DFT results

DFT (LDA) predicts that Mn₂CoNi (space group P4/mmm) has a D(E) averaged from about 0.2 eV below to about 0.2 eV above E_F of 0.999 states/eV per atom, an average Fermi velocity of 2.437 10⁵ m/s, a spin polarisation near the Fermi level of 34.07 % and a max. atomic spin moment m_s of 3.138 μB.

DFT (r2SCAN) predicts that TaMo (space group Cmmm) has a D(E) averaged from about 0.2 eV below to about 0.2 eV above E_F of 0.691 states/eV per atom and an average Fermi velocity of 6.781 10⁵ m/s.

TPSS predicts that MoCrSi₂ (space group P2₁) (-0.8% biaxial strain in the (100) plane) has a D(E) averaged from about 0.2 eV below to about 0.2 eV above E_F of 0.862 states/eV per atom.

DFT (LDA) gives InAuCuSn (space group P3m1) a D(E) averaged from about 0.2 eV below to about 0.2 eV above E_F of 0.331 states/eV per atom and an average Fermi velocity of 10.61 10⁵ m/s.

r2SCAN+rVV10 gives Ge₂Au₂Te₅ (space group P3̄m1) (remark: doubtful) a D(E) averaged from about 0.2 eV below to about 0.2 eV above E_F of 0.392 states/eV per atom.

DFT-PBEsol gives PbZnTe2 (space group R-3m) a D(E) averaged from about 0.2 eV below to about 0.2 eV above E_F of 0.207 states/eV per atom and an average Fermi velocity of 6.066 10⁵ m/s.

DFT-PBE predicts that V₃Ni (space group Pm3̄n) has a D(E) averaged from about 0.2 eV below to about 0.2 eV above E_F of 1.417 states/eV per atom.

DFT (LDA) predicts that BaSnO₃ (space group Pm3̄m) (on the lattice of BaPbO3) (remark: doubtful) has a D(E) averaged from about 0.2 eV below to about 0.2 eV above E_F of 0.027 states/eV per atom.